Compound & Symmetry & Method & Reflectance (450 nm) [%] & Reflectance (550 nm) [%] & Reflectance (633 nm) [%] & Reflectance (650 nm) [%] \\
\hline
strontium nickel indium arsenide Sr2Ni4InAs3 & P-4m2, no. 115 & r²SCAN & 30 & 45 & 54 & 55 \\